Computed values

* Rb4PbBr6 (space group R-3c): HSE calculated widest gap near the Fermi level 4.812 eV, calculated gap between filled and empty levels 4.812 eV
* WMoS2SeTe (space group P3m1), neutral Te vacancy (site 2 of 2), 36-atom cell: CAM-B3LYP calculated widest gap near the Fermi level 2.470 eV, calculated gap between filled and empty levels 2.470 eV
* TiBi2FeO6 (space group R3), neutral Bi monovacancy (site 2 of 2), periodic cell with 30 atoms: HSE (remark: doubtful) calculated widest gap near the Fermi level 3.084 eV, calculated gap between filled and empty levels 3.084 eV
* CrVP2O8F2 (space group P-1): HSE (remark: doubtful) calculated widest gap near the Fermi level 1.010 eV